The (112̄0) face of brizziite (sodium antimonate) (5.3 Å film) was studied in r2SCAN, where its mean nearest-neighbour distance equals 1.987 Å, its distance between the top and bottom atomic planes of the slab equals 5.075 Å and its shortest interatomic contact equals 1.855 Å.
the MgCdZnO₃(112̄0) surface (P3m1) (5.0 Å film) was studied in PBEsol, where its mean nearest-neighbour distance equals 1.932 Å, its distance between the top and bottom atomic planes of the slab equals 3.654 Å and its shortest interatomic contact equals 1.844 Å.
The (110) surface of YAl2N3 (Cmc21) (15.0 Å film) was studied in PBEsol, where its mean nearest-neighbour distance equals 1.928 Å, its distance between the top and bottom atomic planes of the slab equals 13.51 Å and its shortest interatomic contact equals 1.814 Å.
The (010) surface of LaTaO4 (Cmc21) (22.5 Å film) was studied in PBE, where its mean nearest-neighbour distance equals 2.036 Å, its distance between the top and bottom atomic planes of the slab equals 20.72 Å and its shortest interatomic contact equals 1.881 Å.
Within r2SCAN, the InGa₄AlN₆(010) surface (Cm) (4.9 Å film) is found to have a mean nearest-neighbour distance of 1.874 Å, a distance between the top and bottom atomic planes of the slab of 3.598 Å and a shortest interatomic contact of 1.834 Å.
The (001) surface of FeB-type MnB (Pnma) (4.1 Å film) was studied in PBE (remark: doubtful), where its mean nearest-neighbour distance equals 1.884 Å, its distance between the top and bottom atomic planes of the slab equals 2.956 Å and its shortest interatomic contact equals 1.658 Å.
Within PBE+D3(BJ), a sheet of SnMoS4 (Cm) (2 layers) is found to have a mean nearest-neighbour distance of 2.444 Å, a thickness between the outermost atoms of 8.877 Å and a mean layer spacing of 5.715 Å.
Within PBE, the HfTa₂C₃(001) surface (Immm) (14.4 Å film) is found to have a mean nearest-neighbour distance of 2.222 Å, a distance between the top and bottom atomic planes of the slab of 12.90 Å and a shortest interatomic contact of 2.119 Å.